| Crystal | Space group | System | Functional | Remark | Result |
|---|---|---|---|---|---|
| MoRu2Ti3 | P4/mmm | Fe_Ru, substitution level 1/8 | DFT (PBEsol) | - | substitutional energy 0.76 eV |
| CaI4Li2 (110) | C2/m | d_slab = 8.6 Å | LAK | - | ionization potential 6.74 eV |
| Pd3Rh | Pm-3m | V_Rh^0, in the rhodium-rich limit, using a cell of 32 atoms | r2SCAN+SOC | - | defect formation enthalpy ΔHf 0.97 eV |
| InTeS2 | R-3m | (10-10) surface, 4.4 Å film | hybrid DFT (HSE06) | doubtful: it includes the strain energy of another functional's geometry | E_surf 0.43 J/m^2 |
| HgS5Zn4 | I-4 | V_S^0 (next to 1 Hg and 3 Zn), cell size N_atoms = 30 | DFT (r2SCAN) | - | average outward movement of the atoms coordinating the defect site -0.195 Å; maximum atomic displacement in the host lattice 1.468 Å |
| Mg2S5Se2Te3Zn8 | Pm | - | DFT (LDA) | doubtful: it includes the strain energy of another functional's geometry | energy relative to the composition-weighted average of MgZn4SeTe4 and MgZn4SeS4 in their R3m forms 6.487 meV atom⁻¹ |
| In5NAs4 | I-4 | neutral H interstitial, 30-atom cell, from the pure elements | PET-OMat-S (machine-learned potential) | - | defect formation enthalpy ΔHf -0.05 eV |
| In2Pd5Sc | I4/mmm | V_In^0, 32 atoms per supercell, pure elements as reference | SCAN+rVV10 | doubtful: it includes the strain energy of another functional's geometry | defect formation enthalpy ΔHf 1.50 eV |